DFT results

PdPtS2 [Pmm2] was studied in LAK (remark: doubtful: the gap is so narrow that the bands may be inverted), where its mean electron effective mass equals 0.91 m_e.

Within DFT (PBE), Hf2GeO6 [Immm] is found to have a mean electron effective mass of 0.53 m_e.

NaBr2Cl [P4/mmm] was studied in DFT (PBEsol), where its mean electron effective mass equals 0.30 m_e.

the yttrium scandium gallium nitride YScGaN3 [P3m1] (under biaxial strain of +1.5% in the (0001) plane) was studied in WC, where its mean electron effective mass equals 0.36 m_e.

cubic HfO2 [Fm-3m] was studied in RPBE, where its mean electron effective mass equals 0.85 m_e.

Within revTPSS, BaAl2HfO6 [P4/mmm] (at 2.5 GPa) is found to have a mean electron effective mass of 0.52 m_e.

Within rSCAN, silver(I) metaphosphate [R3m] is found to have a mean electron effective mass of 0.45 m_e.

Within DFT (PBE), SnSiO4 [F-43m] (under 5 GPa pressure) is found to have a mean electron effective mass of 0.50 m_e.

cubic perovskite AlBiO3 [Pm-3m] was studied in DFT-LDA, where its mean electron effective mass equals 0.19 m_e.

selenium disulphide [C2] (under 1 GPa pressure) was studied in revPBE+D3(BJ) (remark: doubtful), where its mean electron effective mass equals 0.29 m_e.

dipotassium hexafluorostannate [P-3] was studied in DFT (PBE), where its mean electron effective mass equals 0.71 m_e.

beta-trisilicon tetranitride (+3.6% uniaxial strain parallel to [1-100]) was studied in revPBE (remark: doubtful), where its mean electron effective mass equals 0.71 m_e. Measurements on Si3N4 (amorphous) find an electron mass of 0.5 m_e (film, approximate value).